DFT results

Within r²SCAN+U, Ni2Co(PO4)2 (P21) is found to have a calculated least direct gap slope with log volume of 0.83 eV, a log moment slope with log volume of 0.04 and a hydrostatic bulk modulus of 105 GPa.
Within r2SCAN meta-GGA, BaSrAl4 (F-43m) is found to have a mean Bader basin volume (Ba) of 26.4 Å³, a mean Bader basin volume (Sr) of 19.8 Å³ and a mean Bader basin volume (Al) of 25.3 Å³.
tetragonal La6PtAg (I4/mmm, tetragonal) was studied in r2SCAN meta-GGA, where its states at the Fermi level equals 1.04 per eV per atom.
Within r2SCAN meta-GGA, orthorhombic CaScPd2Al4 (Amm2, orthorhombic) is found to have a states at the Fermi level of 0.50 per eV per atom.
trigonal K3InNp2O9 (P-3m1, trigonal) was studied in r2SCAN meta-GGA, where its electron density of states mass equals 15 m_e, its effective density of conduction states at 300 K equals 1.5e+21 per cm³, its distance to the next conduction band of its spin equals 0.00 eV, its hole density of states mass equals 44 m_e, its effective density of valence states at 300 K equals 7.3e+21 per cm³ and its distance to the next valence band of its spin equals 0.29 eV.
Within r2SCAN meta-GGA, PdPt2Al2 (P4/mbm) is found to have a field gradient Vzz (Pd) of -5.12 ×10²¹ V/m², a field gradient's asymmetry (Pd) of 0.00, a quadrupole coupling size (Pd) of 81.8 MHz, a highest NQR line (Pd) of 24.5 MHz, a field gradient Vzz (Al) of -1.71 ×10²¹ V/m² and a field gradient's asymmetry (Al) of 0.06.
Within r2SCAN meta-GGA, orthorhombic Sr3Pd2Ag9 (Immm, orthorhombic) is found to have an interband ε2 (3 eV) of 6.6 and an interband ε2 (5 eV) of 3.4.
Within r2SCAN meta-GGA, monoclinic La2Nb2N5 (C2/m, monoclinic) is found to have an elastic constant (C46) of -11.7 GPa.
Cs2KCrF6 (Fm-3m) was studied in r²SCAN+U, where its electrons per atom (filled shells, F 2p) equals 5.7 and its band centre from the valence band top (filled shells, F 2p) equals -3.25 eV.
Ti2IrCu (Fm-3m) was studied in r2SCAN meta-GGA, where its plasma frequency equals 3.61 eV, its rms Fermi velocity equals 2.71 ×10⁵ m/s and its resistivity times mean free path equals 11.2 ×10⁻¹⁶ Ω m².
Within r²SCAN+U, trigonal Na2Ni(SeO3)2 (P-3, trigonal) is found to have a quadrupole coupling size (Ni) of 1.52 MHz, a highest NQR line (Ni) of 0.763 MHz, a field gradient Vzz (Se) of -35.7 ×10²¹ V/m², a field gradient's asymmetry (Se) of 0.00, a field gradient Vzz (O) of 13.0 ×10²¹ V/m² and a field gradient's asymmetry (O) of 0.31.
tetragonal Sc2AsSe (P4/mmm, tetragonal) was studied in r2SCAN meta-GGA, where its shear modulus equals 60.7 GPa, its Young's modulus equals 149 GPa, its Poisson ratio equals 0.23, its density equals 4.97 g/cm³, its hydrostatic bulk modulus equals 91.4 GPa and its universal anisotropy index equals 0.57.
cubic Np3Se4 (I-43d, cubic) was studied in r2SCAN meta-GGA, where its nearest neighbours (Np–Se) equals 2.99 Å.
Within r2SCAN meta-GGA, monoclinic ordered W0.5Mo0.5 (C2/m, monoclinic) is found to have an elastic constant (C11) of 508 GPa, an elastic constant (C12) of 183 GPa, an elastic constant (C13) of 199 GPa, an elastic constant (C22) of 525 GPa, an elastic constant (C23) of 180 GPa and an elastic constant (C33) of 511 GPa.
Within r²SCAN + spin-orbit coupling, hexagonal Ba4Nb2O9 (P6_3/m, hexagonal) is found to have a valence spin splitting of 0.00 meV, a valence spin splitting coefficient α of 0.00 eV Å, a conduction spin splitting of 0.00 meV and a conduction spin splitting coefficient α of 0.00 eV Å.
Within r2SCAN meta-GGA, tetragonal TaV2Sn (P4/mmm, tetragonal) (remark: metallic, and in good metals electrons carry most of the heat) is found to have a bulk over shear modulus of 1.58, a longitudinal sound speed of 4.87 km/s, a transverse sound speed of 2.85 km/s, a mean sound speed of 3.16 km/s, a Debye temperature of 367 K and a minimum lattice thermal conductivity of 0.90 W/(m K).